First-principles data

Compound & Space group & Case & Theory & Remark & E_form [eV] \\
\hline
Ge₂SbAsTe₅ & P3m1, #156 & neutral As(Ge) defect (site 2 of 2), 36-site supercell, all Δμ = 0 relative to the elemental phases & MACE-MPA-0 (machine-learned potential) & doubtful: it includes the strain energy of another functional's geometry & 0.34 \\